crystal & case & theory & remark & work function of the uncoated surface [eV] \\
\hline
adsorbate-free RuAl(110) & ordered monolayer of the amine C4H11N (R-NH2 → RNH2*, R = butyl), 3.19 molecules per nm², 2 per cell & optB88-vdW on rev-vdW-DF2 geometries & not checked against measurements; r2SCAN+rVV10's magnetism here may be an artefact; noisy by about 0.05 eV & 4.92 \\
clean Rh(111) & ordered monolayer of the phosphonic acid C18H39O3P (R-PO(OH)2 → RPO3* + H2, R = octadecyl), 4.02 molecules per nm², 1 per cell & optB88-vdW on rev-vdW-DF2 geometries & not checked against measurements; noisy by about 0.05 eV & 5.45 \\